Simulation summary

4H-SiC (P63mc), interstitial Hf, in the lowest form on its migration path | GGA-PBEsol (remark: a rival form or path lies close; not checked against measurements) | relaxation volume at charge +4, Fermi level at the top of the valence band: 19.2 Å3 | relaxation volume ΔV<sub>rel</sub> of the +4 charge state, Fermi energy at the conduction band edge: 19.9 Å3